{"compound": "diamond cubic silicon", "space_group": "#227", "system": "Au_Si–Li_i complex, charge 0, spin 1, about C3v symmetry, nucleus: Si with 4 Si at 2.33 to 2.36 Å, 3.8 Å from the atom with the most spin, mean of 3 alike", "method": "DD-PBE0 on HSE06 geometries", "remark": "the ground state is unsure", "integrated spin magnetization in the atom's Voronoi volume [electrons]": 0.023}
{"compound": "baddeleyite (zirconia)", "system": "Cl_O–Ga_Zr complex, charge -1, spin 1/2, on the O site with 3 Zr at a mean 2.09 Å, about C1 symmetry, nucleus: Zr with 7 O at 2.05 to 2.30 Å, 5.64 Å from the atom with the most spin", "method": "r²SCAN on HSE06 geometries", "remark": "this charge is never the stable one", "integrated spin magnetization in the atom's Voronoi volume [electrons]": 0.009}
{"compound": "zinc-blende Si0.5Ge0.5", "system": "Ag_Si, an ordered alloy, charge -1, spin 1, about C3v symmetry, nucleus: Si with 4 Ge at 2.37 to 2.41 Å, 3.9 Å from the atom with the most spin, mean of 3 alike", "method": "DFT-HSE06", "remark": "the ground state is unsure", "integrated spin magnetization in the atom's Voronoi volume [electrons]": 0.014, "atomic s spin population ρ_s (PAW sphere) [electrons]": 0.001, "atomic p spin population ρ_p (PAW sphere) [electrons]": 0.006}
{"compound": "wurtzite gallium nitride", "system": "Pt_Ga, charge -1, spin 1, about C3v symmetry, nucleus: Ga with 4 N at 1.93 to 1.95 Å, 6.38 Å from the atom with the most spin, mean of 6 alike", "method": "DD-PBE0 on HSE06 geometries", "integrated spin magnetization in the atom's Voronoi volume [electrons]": 0.001}
{"compound": "zinc-blende GaP", "space_group": "F-43m", "system": "O on P's site next to Si on Ga's site, charge -1, spin 1/2, about C1 symmetry, nucleus: Ga with 4 P at 2.37 to 2.39 Å, 7.09 Å from the atom with the most spin", "method": "r²SCAN on HSE06 geometries", "remark": "this charge is never the stable one", "integrated spin magnetization in the atom's Voronoi volume [electrons]": 0.037}
{"compound": "cubic yttrium oxide", "system": "Ca_Y–Ca_Y complex, charge -1, spin 1/2, on the Y site with 6 O at a mean 2.28 Å and the Y site with 6 O at a mean 2.28 Å, about C1 symmetry, nucleus: Y with 6 O at 2.23 to 2.32 Å, 2.32 Å from the atom with the most spin", "method": "PBEsol on HSE06 geometries", "remark": "this charge is never the stable one", "integrated spin magnetization in the atom's Voronoi volume [electrons]": -0.008}
{"compound": "monoclinic HfO2", "space_group": "P21/c", "system": "N on O's site next to Sc on Hf's site, charge -1, spin 1/2, on the O site with 4 Hf at a mean 2.20 Å, about C1 symmetry, nucleus: Hf with 6 O at 2.03 to 2.29 Å and 1 N at 2.13 Å, 2.13 Å from the atom with the most spin", "method": "DFT-HSE06", "remark": "this charge is never the stable one", "integrated spin magnetization in the atom's Voronoi volume [electrons]": -0.005, "d-projected spin magnetization within the atom's PAW sphere [electrons]": -0.005}
{"compound": "beta-gallium oxide", "space_group": "#12", "system": "Vac_O–Vac_O complex, charge +1, spin 1/2, on the O site with 3 Ga at a mean 1.91 Å and the O site with 3 Ga at a mean 1.87 Å, about C1 symmetry, nucleus: Ga with 2 O at 1.90 to 1.92 Å and 1 Ga at 2.56 Å, with the most spin", "method": "DFT-HSE06", "remark": "this charge is never the stable one", "integrated spin magnetization in the atom's Voronoi volume [electrons]": 0.303, "atomic s spin population ρ_s (PAW sphere) [electrons]": 0.019, "atomic p spin population ρ_p (PAW sphere) [electrons]": 0.097, "d-projected spin magnetization within the atom's PAW sphere [electrons]": 0.007}
{"compound": "4H-silicon carbide", "system": "Se_C, 4H polytype, charge +1, spin 1/2, on the hexagonal site of C, about Cs symmetry, nucleus: Si with 4 C at 1.87 to 1.90 Å, 3.14 Å from the atom with the most spin, mean of 2 alike", "method": "r²SCAN on HSE06 geometries", "integrated spin magnetization in the atom's Voronoi volume [electrons]": 0.014}
{"compound": "alpha-alumina", "space_group": "#167", "system": "La_Al–La_Al complex, charge -1, spin 1/2, about C1 symmetry, nucleus: La with 9 O at 2.17 to 3.02 Å, part of the defect, 3.29 Å from the atom with the most spin", "method": "DD-PBE0 on HSE06 geometries", "integrated spin magnetization in the atom's Voronoi volume [electrons]": 0.258}
{"compound": "alpha-quartz silica", "system": "Ga_Si–Sn_Si complex, charge 0, spin 1/2, about C1 symmetry, nucleus: Si with 4 O at 1.59 to 1.62 Å, 3.34 Å from the atom with the most spin", "method": "PBEsol on HSE06 geometries", "integrated spin magnetization in the atom's Voronoi volume [electrons]": -0.001}
{"compound": "HfSiO4", "space_group": "I41/amd", "system": "F on O's site next to interstitial H, charge -1, spin 1/2, about C1 symmetry, nucleus: F with 1 Si at 1.98 Å, 1 H at 2.03 Å and 2 Hf at 2.25 to 2.26 Å, part of the defect, 2.26 Å from the atom with the most spin", "method": "DFT-HSE06", "remark": "this charge is never the stable one", "integrated spin magnetization in the atom's Voronoi volume [electrons]": 0.028, "atomic p spin population ρ_p (PAW sphere) [electrons]": 0.002}